Simulation summary

At the HSE06 hybrid DFT level, a C vacancy near the interface of SiO2 on 4H-SiC(11-20) (2.2 Å into the 4H-SiC from interface 2, at a site bonded to 4 Si) (remark: one site in one model; the defect moves or rebonds away from this site; a charge may be bound only by the small cell; this method missed its lab check) shows an isotropic Si-29 hyperfine coupling constant of the atom with the largest spin density, charge state -1 of -36.8 MHz.
According to HSE06 hybrid DFT, a Si dangling bond (backed by three Si, a model of the Pb1 centre) near the interface of SiO2 on Si(001) under 1.5% biaxial tension (1.1 Å into the Si from interface 1) (remark: one site in one model; this method missed its lab check) has an isotropic Si-29 hyperfine coupling constant of the atom with the largest spin density, charge state 0 of -297.5 MHz.